## AlCo3Hf2 (10-10) (P63/mmc, no. 194), 8.7 Å slab
DFT-PBEsol results
net moment: 0.1 μB per atom

## GdInPt2, (10-10) film, approximately 8 Å thick
DFT-PBEsol results
net moment: 1.8 μB per atom

## inverse Heusler AlCoFe2 (110), 6.0 Å slab
DFT (r2SCAN) results
net moment: 1.7 μB per atom

## GaNi8Pt2 (001) (C2/m, no. 12), 10.9 Å slab
HSEsol results
net moment: 0.6 μB per atom

## Cu2MnSiS4 (I-42m), (100) surface, 7.9 Å film
DFT (r2SCAN) results
net moment: 0.6 μB per atom

## Au2CoZn5, (100) film, ~8 Å thick, indexed on the ordered crystal's axes, outermost Au replaced by Ag
DFT (r2SCAN) results
remark: doubtful: the cell isn't fully relaxed
net moment: 0.1 μB per atom

## FeSbV (11-20) (P63/mmc, no. 194), 8.7 Å slab
DFT (r2SCAN) results
remark: doubtful
net moment: 0.3 μB per atom

## SnNi2S3 (P-3m1)
DFT (r2SCAN) results
remark: doubtful
net moment: 0.2 μB per atom

## Al8Co2Fe (001) (Immm, no. 71), 5.3 Å slab
DFT-PBEsol results
remark: not the ground state
net moment: 0.0 μB per atom

## MnRh3Ga2 (P-3m1), (11-20) surface, 6.3 Å film
DFT (r2SCAN) results
net moment: 0.8 μB per atom

## Mn3PtNi4 (Cmmm)
DFT (r2SCAN) results
net moment: 1.8 μB per atom

## CrCs4S4 (I-42m, no. 121)
vdW-DF2 results
net moment: 0.2 μB per atom

## BiCl6CuTl (100) (C2, no. 5), 3.5 Å slab
DFT (r2SCAN) results
net moment: 0.1 μB per atom

## ClNdTe (P4/nmm, no. 129)
DFT-PBEsol results
net moment: 1.0 μB per atom

## FeMn2Ni2Pt (P4mm, no. 99)
DFT-PBEsol results
net moment: 1.9 μB per atom

## AgCoTi4 (P4/mmm, no. 123)
DFT (r2SCAN) results
net moment: 0.1 μB per atom